DFT results

formula; space group; system; method; result; experimental value
Cr3Si-type Mo3Pt; -; -; PBE; "density 12.76 g/cm^3; mean nearest-neighbor separation 2.578 Å; length of lattice vector a 5.009 Å; average nearest-neighbor distance at the 12-coordinate Pt site 2.800 Å"; a = 4.989 Å (A15)
CuSn; No. 221; -; PBE; "density 7.923 g/cm^3; mean nearest-neighbor separation 2.917 Å; length of lattice vector a 3.368 Å; average nearest-neighbor distance at the 8-coordinate Sn site 2.917 Å"; -
La3ScO4Cl4; I4mm; -; PBE; "density 4.831 g/cm^3; mean nearest-neighbor separation 2.511 Å; length of lattice vector a 5.683 Å; unit cell dimension c 14.21 Å; average nearest-neighbor distance at the 4-coordinate Sc site 2.083 Å"; -
ZrWAlC; P3m1; P3m1 order with 33% unlike pairs; r2SCAN; "density 8.724 g/cm^3; mean nearest-neighbor separation 2.346 Å; length of lattice vector a 3.141 Å; unit cell dimension c 27.99 Å"; -